formula, system, method, remark, activation barrier from the separately adsorbed reactants [eV]
the reaction IrCp(CO)2* + O* → Ir(cyclo[CCHCHCHCH])(CO)2* + OH* on Ir(111) precovered with 7.4 O per nm², 1.61 nm² cell, optB88-vdW//rev-vdW-DF2, the same calculation in rev-vdW-DF2 missed its lab check on clean surfaces' barriers, 1.83
cyclo[CCH(O)CH₂CH₂CCHCH₂CH₂]_ad + O_ad → cyclo[CCH(O)CH₂CH₂CCHCHCH₂]_ad + OH_ad on the (100) surface of Rh, -, rev-vdW-DF2, "this method missed its lab check; a lower path, on which other bonds change too, may exist", 1.42
the reaction MoOCl3* + Si* → MoOCl2* + SiCl* on Mo(110) precovered with 10.7 Si per nm², 1.12 nm² cell, r²SCAN+rVV10//rev-vdW-DF2, the same calculation in rev-vdW-DF2 missed its lab check on clean surfaces' barriers; the surface itself rearranges; an adsorbed state may be short-lived, 0.44